Simulation summary

When a boron–lithium defect pair (B_Si–Li_i) in quartz (SiO2) (space group P3221) (charge +1, spin 1/2, about C1 symmetry, nucleus: O with 2 Si at 1.60 to 1.63 Å, 2.51 Å from the atom with the most spin) is calculated with r2SCAN on HSE06 geometries (remark: in a test radical the isotropic part was over 25% off the all-electron value), the ¹⁷O hyperfine coupling (Axx + Ayy + Azz)/3 is -8.65 MHz and the anisotropic ¹⁷O hyperfine coupling constant b (A∥ = a + 2b) is -16.7 MHz.

When a (0001)-oriented surface of hexagonal MoC (space group P-6m2) (WC-type structure, 16.9 Å slab relaxed in a 1×1 surface cell, cleaved between planes 1.41 Å apart, Mo-terminated on one side and C-terminated on the other, on the C-terminated face, for the topmost C atom) is calculated with DFT (r2SCAN), the atomic displacement along the outward surface normal from the bulk-truncated position is -0.27 Å, the magnitude of the lateral shift from the unrelaxed bulk position is 0.00 Å, the partial charge from Bader analysis is -0.80 e and the shortest carbon-molybdenum distance is 1.995 Å.